DFT results

We ran r2SCAN meta-GGA on B2O3-I (remark: with a line 97% as strong at 722 cm⁻¹) and found that its dominant Raman peak frequency for shifts greater than 50 cm⁻¹ is 218 cm-1.